Calculated properties

Formula; Symmetry; Method; Remark; top zone-centre optical mode [cm⁻¹]
Pd7Pb; Fm-3m; DFT-HSE06; without LO-TO splitting; 207